Calculated properties

Formula; Symmetry; System; Theory; Remark; Result
ordered CuI0.75Cl0.25; P-43m, no. 215; neutral vacancy on the Cu sublattice (V_Cu), periodic cell with 32 atoms; GFN1-xTB (tight binding); -; "calculated largest E_g near the Fermi energy 2.666 eV; calculated energy of the lowest unoccupied state relative to the highest occupied state 0.000 eV"
Pd3FeLa2As4; C222, no. 21; Zn dopant on a Pd site (Zn_Pd) (4-fold site), 1/9 substitution; PBEsol; not the ground state; "unit cell dimension a 6.122 angstrom; b-axis lattice constant 6.134 angstrom; c 9.943 angstrom; ⟨d⟩ from the doped site to its 4 NNs 2.491 angstrom; relative change in volume per atom 0.089 %"